Within DFT-LDA, the (010) face of ordered ZnS0.5Se0.25Te0.25 (space group Cm, #8) (film thickness 8.1 Å) is found to have an electron affinity of 3.9 eV. The (11-20) face of ordered Cd0.5Hg0.5S (space group P3m1, #156) (film thickness 8.3 Å) was studied in DFT (PBEsol), where its electron affinity equals 4.5 eV. Within DFT (PBEsol), the (110) face of Ca3BN3 (space group P4/mmm, #123) (film thickness 10.0 Å) is found to have an electron affinity of 2.1 eV. A 2D form of O1-NiO2 (layer count 3) was studied in PBE+D2, where its electron affinity equals 7.0 eV. Within r2SCAN meta-GGA, the (110) face of antifluorite Rb2Se (film thickness 5.7 Å) is found to have an electron affinity of 1.2 eV. A 2D form of ordered WS0.5Se1.5 (space group Pmc21, #26) (layer count 2) was studied in r2SCAN meta-GGA (remark: doubtful), where its electron affinity equals 4.2 eV. Within LDA+SOC, a 2D form of 3R-MoSSe (layer count 4) (remark: doubtful) is found to have an electron affinity of 3.9 eV. The (11-20) face of Ge3C (space group P3m1, #156) (film thickness 3.6 Å) was studied in DFT (PBEsol), where its electron affinity equals 4.2 eV.